DFT results

According to LAK, monoclinic Pb₃Ge₅Se₂Te₆ (Cm) (-1% uniaxial strain along [100]) has an electron effective mass of 0.44 electron masses.